Calculated properties

crystal & symmetry & system & method & valence band maximum below the vacuum level [eV] \\
\hline
CuScW$_2$O$_8$ & P-1, #2 & (1 -1 1) slab, top layer O, then O and O, from the bulk band edges & hybrid DFT (HSE06) & 6.59 \\
Ag$_2$PdP$_2$O$_7$ & C2/c, #15 & (1 1 0) slab, top layer O (out of 3 O), then O, AgP, O, 2 O (out of 3 O) and P, from the bulk band edges & DFT (r2SCAN) & 7.28 \\